* PtNi2Al3 (space group Cmmm), (100) surface, 4.1 Å film: PBEsol mean distance to the nearest neighbour 2.500 Å, distance between the film's outermost nuclei 2.164 Å, shortest distance between two atoms 2.471 Å